Calculated properties

crystal, system, theory, remark, bond cleavage energy at 0 K [eV]
gas-phase dissociation BCl3(PMe3) → BCl2(PMe3) + Cl, -, ωB97M-V//ωB97X-D3(BJ), not checked against measurements, 4.74
reaction PtOCl(g) → PtCl(g) + O(g), -, ωB97M-V//ωB97X-D3(BJ), "not checked against measurements; unsure, as CCSD(T) disagrees; a ground state's spin is unsure; spin-contaminated", 3.60
gas-phase dissociation SiH2MeCl → SiHMeCl + H, -, ωB97M-V//ωB97X-D3(BJ), not checked against measurements, 3.96
gas-phase dissociation nBuSH → CH3CH2CH2CHSH + H, parent molecule: 1-butanethiol, r2SCAN-D4//ωB97X-D3(BJ), not checked against measurements, 3.72
the gas-phase dissociation MoCpMe → MoCp + CH3, -, B2GP-PLYP-D3(BJ)//ωB97X-D3(BJ), not checked against measurements, 3.16
the gas-phase dissociation MgMe(NH2) → Mg(NH2) + CH3, -, r2SCAN-D4//ωB97X-D3(BJ), not checked against measurements, 2.46
gas-phase dissociation GeCl(NMe2) → Ge(NMe2) + Cl, -, r2SCAN-D4//ωB97X-D3(BJ), not checked against measurements, 4.21
the gas-phase dissociation MgBr(OH) → MgBr + OH, -, ωB97M-V//ωB97X-D3(BJ), not checked against measurements, 4.64
removal of OH from gaseous Sr(OH)2 to leave Sr(OH), -, ωB97M-V//ωB97X-D3(BJ), not checked against measurements, 4.51
gas-phase dissociation Cr(acac) → Cr + acac, acac: acetylacetonato, PBE0-D3(BJ)//ωB97X-D3(BJ), not checked against measurements, 3.31
the gas-phase dissociation GeCl2(thf) → GeCl(thf) + Cl, thf: tetrahydrofuran, r2SCAN-D4//ωB97X-D3(BJ), not checked against measurements, 4.17
reaction CoH2Cl(g) → CoH2(g) + Cl(g), -, r2SCAN-D4//ωB97X-D3(BJ), "not checked against measurements; a ground state's spin is unsure; a species has a lower, rearranged form", 2.86
gas-phase dissociation VCl3(NMe2) → VCl2(NMe2) + Cl, -, ωB97M-V//ωB97X-D3(BJ), not checked against measurements, 3.28
gas-phase dissociation Ga(C5Me5)Me → GaMe + C5Me5, -, B2GP-PLYP-D3(BJ)//ωB97X-D3(BJ), not checked against measurements, 1.23
gas-phase dissociation Ir(MeCp)(CO) → Ir(CO) + MeCp, -, r2SCAN-D4//ωB97X-D3(BJ), not checked against measurements; a ground state's spin is unsure, 3.21
reaction BH3(AsH3)(g) → BH2(AsH3)(g) + H(g), -, CCSD(T)//ωB97X-D3(BJ), not checked against measurements, 4.04
gas-phase dissociation HfMe(NMe2) → Hf(NMe2) + CH3, -, r2SCAN-D4//ωB97X-D3(BJ), not checked against measurements; the spin-orbit correction may lower a closed shell slightly too much, 2.95
removal of SiH3 from gaseous B(SiH3)3 to leave B(SiH3)2, -, PBE0-D3(BJ)//ωB97X-D3(BJ), not checked against measurements, 3.40
the gas-phase dissociation SbHF2 → SbF2 + H, -, ωB97M-V//ωB97X-D3(BJ), not checked against measurements, 2.67
gas-phase dissociation NtBu → (CH3)2CN + CH3, parent molecule: tert-butylnitrene, B2GP-PLYP-D3(BJ)//ωB97X-D3(BJ), not checked against measurements, 0.69
reaction ScCl3(OH2)(g) → ScCl2(OH2)(g) + Cl(g), -, B2GP-PLYP-D3(BJ)//ωB97X-D3(BJ), not checked against measurements, 5.28
reaction SnO(OH)2(g) → Sn(OH)2(g) + O(g), -, B2GP-PLYP-D3(BJ)//ωB97X-D3(BJ), not checked against measurements, 2.37
removal of CF3 from gaseous ZnH(CF3) to leave ZnH, -, CCSD(T)//ωB97X-D3(BJ), not checked against measurements, 3.32
gas-phase dissociation GeMe3(NEt2) → GeMe3 + NEt2, -, PBE0-D3(BJ)//ωB97X-D3(BJ), not checked against measurements, 3.02